First-principles data

interstitial O in amorphous Ga-Zn oxide (Ga:Zn = 1:5), at a site where it rests at charge 0 as a peroxide ion, with O bonded to Zn at 2.03 Å, Zn at 2.04 Å, Zn at 2.06 Å, and O bonded to Zn at 1.93 Å, Zn at 2.10 Å, Fermi level at the conduction band minimum, against ½O2; DD-PBE0 (remark: a learned potential made the glass; not checked against measurements, and a related check on crystals missed; a single hole may be bound too weakly; one site in one model); formation energy (charge -1) -0.49 eV
CHCHCHC/Mo(110) adsorption system; rev-vdW-DF2 (remark: this method missed its lab check); formation energy (against CH4(g) and H2(g)) 2.58 eV
Ir(CH2CHCH2)(CH2CHCH)* on Al/Ir-terminated IrAl(110); RPBE//rev-vdW-DF2 (remark: the same calculation in rev-vdW-DF2 missed its lab check); formation energy (against Ir(s), CH4(g) and H2(g)) 6.85 eV
atomic H adsorbate on the NiSi2(111) surface with Si termination; r²SCAN+rVV10//rev-vdW-DF2 (remark: the same calculation in rev-vdW-DF2 missed its lab check); formation energy (against H2(g)) -0.42 eV